r²SCAN predicts that complex of one oxygen vacancy and 2 hydrogen atoms near the a-HfO₂/a-SiO₂ interface (5.5 Å into the amorphous SiO2 from interface 1) (remark: one site in one model; one charge is only metastable; the passivant doesn't stay bonded at the defect; its depth differs with its charge; the same calculation in HSE06 missed its lab check) has a (+4/+2) charge transition level above the a-HfO₂ VBM of -0.14 eV and a (+3/+2) charge transition level above the a-HfO₂ VBM of -1.63 eV. HISS predicts that interstitial H near the interface of amorphous HfO2 on amorphous Al2O3 (5.8 Å into the amorphous HfO2 from interface 1, bonded to 1 O at charge +1, bonded to 3 Hf at charge -1) (remark: one site in one model; a metastable level in HSE06; the H stays a proton, with its electrons on the stack's own atoms; its depth differs with its charge; the same calculation in HSE06 missed its lab check) has a (0/-1) charge transition level above the a-HfO₂ VBM of 4.09 eV.